First-principles data

Calculations on the Mg–N complex (Mg_Hf–N_O) in HfO2 in No. 29 (charge +2, spin 1/2, on the O site with 3 Hf at a mean 2.10 Å, about C1 symmetry, nucleus: O with 4 Hf at 2.10 to 2.34 Å, 3.63 Å from the atom with the most spin) with r2SCAN on HSE06 geometries (remark: the electron may be partly the host's own; in a test radical the isotropic part was over 25% off the all-electron value) yield a ¹⁷O hyperfine coupling (Axx + Ayy + Azz)/3 of -3.62 MHz and an axial component of the ¹⁷O hyperfine tensor, (A∥ − A_iso)/2 of -1.60 MHz.